* Tl₂SnTe (I4̄2d): DFT-LDA (remark: doubtful: it includes the strain energy of another functional's geometry) ΔEf 0.1 eV atom⁻¹
* Sc₂SSe₂ (Immm): PET-MAD-S 1.6+D3(BJ) (machine-learned potential) ΔEf -2.1 eV atom⁻¹
* CsRb₂Au₃As₂ (R3̄m): PBEsol+D3 (remark: doubtful: it includes the strain energy of another functional's geometry) ΔEf -0.4 eV atom⁻¹
* Heusler ScPd₂Sn: DFT (r2SCAN) ΔEf -0.9 eV atom⁻¹
* In₃NP₂ (C222): DFT (PBEsol) ΔEf 0.0 eV atom⁻¹
* Ga2BAlN3As (Pm): DFT (PBEsol) ΔEf -0.6 eV atom⁻¹
* chalcopyrite ZnSiP₂: DFT (PBEsol) ΔEf -0.3 eV atom⁻¹ [experiment: formation enthalpy -123.9 kJ/mol]
* ordered AlP₀.₄As₀.₆ (I4̄m2): PBEsol+D3(BJ) (remark: doubtful: it includes the strain energy of another functional's geometry) ΔEf -0.4 eV atom⁻¹
* CaAgGaSe₂S (P1): SOGGA11 (remark: doubtful: it includes the strain energy of another functional's geometry) ΔEf -0.8 eV atom⁻¹
* BaCaIr2N2 (P-4m2): r2SCAN+SOC ΔEf -0.7 eV atom⁻¹
* HfRh2Pd (P4/mmm): r2SCAN-L ΔEf -0.7 eV atom⁻¹
* CaInSiH (P3m1): rSCAN ΔEf -0.3 eV atom⁻¹
* Zr5Pt3 (P-4m2): r2SCAN-L ΔEf -0.7 eV atom⁻¹
* WGe₅C₆ (C222): DFT (PBEsol) ΔEf 0.6 eV atom⁻¹
* NbNiSi (P4/nmm): hybrid DFT (HSE06) (remark: doubtful: it includes the strain energy of another functional's geometry) ΔEf -0.8 eV atom⁻¹
* Li₂PdH₆ (Fm3̄m): DFT (PBEsol) ΔEf -0.3 eV atom⁻¹
* SrRuCoAs₂ (I4̄m2): BEEF-vdW ΔEf -0.6 eV atom⁻¹
* modderite (CoAs): optB88-vdW ΔEf -0.2 eV atom⁻¹ [experiment: formation enthalpy -40.6 kJ/mol, or -0.21 eV/atom (298.15 K)]
* MgHgS2 (Pmc21): AM05 (remark: doubtful: it includes the strain energy of another functional's geometry) ΔEf -0.7 eV atom⁻¹
* Sc₄AuCu₃ (P4/mmm): DFT (PBEsol) ΔEf -0.4 eV atom⁻¹
* Bi₂ZrO₅ (Cmc2₁): optB86b-vdW (remark: doubtful: it includes the strain energy of another functional's geometry) ΔEf -2.1 eV atom⁻¹
* MgCu₂In (Fm3̄m): PET-OMAD-S (machine-learned potential) ΔEf -0.1 eV atom⁻¹
* TiCuPtAl (F4̄3m): hybrid DFT (HSE06) ΔEf -0.8 eV atom⁻¹
* GaB₃Sb₃As (Pmm2): DFT (PBEsol) ΔEf 0.3 eV atom⁻¹